bixbyite indium oxide [#206], Si–O defect pair (Si_{In}–O_{i}), ground-state structure at each charge state q
functional: r²SCAN
remark: the supercell may bias an open shell's anisotropy; not checked against measurements
lowest eigenvalue of the elastic dipole tensor in charge state +2, with the Fermi level at the VBM (positive for lattice expansion): -9.8 eV
intermediate principal value of the elastic dipole tensor (positive = expansive) for charge state +2, Fermi level at the VBM: -3.6 eV
largest principal elastic dipole component, q = +2, Fermi level referenced to and set at the VBM (positive sign for lattice dilation): 3.9 eV

silicon (Si), Ni substitutional (NiSi), ground-state structure at each charge state q
functional: HSE06
remark: the spin is unsure
lowest eigenvalue of the elastic dipole tensor in charge state -2, with the Fermi level at the VBM (positive for lattice expansion): -5.8 eV
intermediate principal value of the elastic dipole tensor (positive = expansive) for charge state -2, Fermi level at the VBM: -5.3 eV
largest principal elastic dipole component, q = -2, Fermi level referenced to and set at the VBM (positive sign for lattice dilation): 2.0 eV